Calculated properties

At the r2SCAN level, an O atom (bonded to 4 In; 3.82 Å from the defect) at interstitial H (charge -1; as a hydroxyl; nearest metals In at 2.7 Å, In at 2.8 Å, In at 2.8 Å, Ga at 2.9 Å and Zn at 3.3 Å) in amorphous indium gallium zinc oxide with an atomic ratio of In:Ga:Zn = 3:1:2 (remark: not checked against measurements; a learned potential made the glass; it may ionize in a larger cell; metals trap two of the electrons, and in HSE06 such forms are almost never as stable as charge +1; without the cell's charged background, about 0.2 eV higher per unit of positive charge; with the core hole its sign may differ) shows an initial-state O 1s binding-energy shift (relative to its element's mean in the defect-free film) of -0.28 eV and an initial-state O 1s binding-energy shift (relative to the same atom without the defect) of 0.02 eV.

According to r2SCAN, an O atom (bonded to 3 In and 1 Ga; 2.72 Å from the defect) at an O vacancy holding two H (charge 0; as two H on metals; the missing O was bonded to 4 In; nearest metals In at 2.1 Å, In at 2.2 Å, In at 2.6 Å, In at 2.6 Å and In at 3.5 Å) in amorphous In-Ga mixed oxide with a molar In-to-Ga ratio of 2:1 (remark: not checked against measurements; a learned potential made the glass; with the core hole its sign may differ) has an initial-state O 1s binding-energy shift (relative to its element's mean in the defect-free film) of 0.27 eV and an initial-state O 1s binding-energy shift (relative to the same atom without the defect) of 0.20 eV.

According to r2SCAN, an O atom (bonded to 1 Ga and 2 Zn; 3.70 Å from the defect) at an O vacancy (charge +2; the missing O was bonded to 4 Zn; nearest metals Zn at 2.1 Å, Zn at 2.4 Å, Zn at 2.5 Å, Zn at 2.9 Å and Ga at 3.0 Å) in amorphous Ga-Zn mixed oxide with a molar Ga-to-Zn ratio of 1:2 (remark: not checked against measurements; a learned potential made the glass; includes a lasting rearrangement of the glass; without the cell's charged background, about 0.2 eV higher per unit of positive charge; with the core hole its sign may differ) has an initial-state O 1s binding-energy shift (relative to its element's mean in the defect-free film) of 0.28 eV and an initial-state O 1s binding-energy shift (relative to the same atom without the defect) of 0.18 eV.

At the r2SCAN level, an O atom (bonded to 3 In and 1 Ga; 2.97 Å from the defect) at an O vacancy (charge 0; the missing O was bonded to 1 In and 2 Ga; nearest metals Ga at 1.4 Å, Ga at 1.6 Å, In at 2.6 Å, In at 3.8 Å and In at 3.9 Å) in amorphous In-Ga oxide (In:Ga = 1:1) (remark: not checked against measurements; a learned potential made the glass; with the core hole its sign may differ) shows an initial-state O 1s binding-energy shift (relative to its element's mean in the defect-free film) of -0.29 eV and an initial-state O 1s binding-energy shift (relative to the same atom without the defect) of -0.10 eV.

According to r2SCAN, an O atom (bonded to 2 In, 1 Ga and 1 Zn; 3.06 Å from the defect) at an O vacancy (charge +2; the missing O was bonded to 1 In, 1 Ga and 2 Zn; nearest metals Zn at 2.1 Å, Zn at 2.2 Å, In at 2.4 Å, Ga at 2.5 Å and In at 3.0 Å) in amorphous indium gallium zinc oxide with an atomic ratio of In:Ga:Zn = 2:1:3 (remark: not checked against measurements; a learned potential made the glass; without the cell's charged background, about 0.2 eV higher per unit of positive charge; with the core hole its sign may differ) has an initial-state O 1s binding-energy shift (relative to its element's mean in the defect-free film) of 0.13 eV and an initial-state O 1s binding-energy shift (relative to the same atom without the defect) of 0.08 eV.

According to r2SCAN, an O atom (neighbours Ga at 1.82 Å (which has 4 O), Ga at 1.84 Å (5 O), Ga at 1.90 Å (4 O); 2.58 Å from the defect) at interstitial H (charge -1; as H on metal; nearest metals Ga at 1.6 Å, Ga at 2.5 Å, Ga at 2.8 Å, Ga at 3.0 Å and Ga at 3.3 Å) in amorphous Ga-Zn mixed oxide with a molar Ga-to-Zn ratio of 5:1 (remark: not checked against measurements; a learned potential made the glass; usually not the lowest form at this charge; without the cell's charged background, about 0.2 eV higher per unit of positive charge; with the core hole its sign may differ) has an initial-state O 1s binding-energy shift (relative to its element's mean in the defect-free film) of -0.65 eV and an initial-state O 1s binding-energy shift (relative to the same atom without the defect) of -0.64 eV.

At the r2SCAN level, an O atom (bonded to 3 In and 1 Ga; 2.61 Å from the defect) at an O vacancy holding one H (charge +1; as H on metal; the missing O was bonded to 1 In and 3 Zn; nearest metals Zn at 1.9 Å, Zn at 2.0 Å, In at 2.0 Å, Zn at 2.8 Å and Zn at 3.3 Å) in a-InGaZnO<sub>4</sub> (remark: not checked against measurements; a learned potential made the glass; includes a lasting rearrangement of the glass; without the cell's charged background, about 0.2 eV higher per unit of positive charge; with the core hole its sign may differ) shows an initial-state O 1s binding-energy shift (relative to its element's mean in the defect-free film) of -0.15 eV and an initial-state O 1s binding-energy shift (relative to the same atom without the defect) of 0.06 eV.

According to r2SCAN, an O atom (bonded to 2 Ga and 1 Zn; 2.76 Å from the defect) at interstitial H (charge -1; as a hydroxyl; nearest metals Ga at 2.3 Å, Zn at 2.5 Å, Zn at 2.8 Å, Zn at 2.9 Å and Zn at 3.0 Å) in amorphous Ga-Zn mixed oxide with a molar Ga-to-Zn ratio of 1:1 (remark: not checked against measurements; a learned potential made the glass; metals trap two of the electrons, and in HSE06 such forms are almost never as stable as charge +1; includes a lasting rearrangement of the glass; without the cell's charged background, about 0.2 eV higher per unit of positive charge; with the core hole its sign may differ) has an initial-state O 1s binding-energy shift (relative to its element's mean in the defect-free film) of 0.23 eV and an initial-state O 1s binding-energy shift (relative to the same atom without the defect) of 0.10 eV.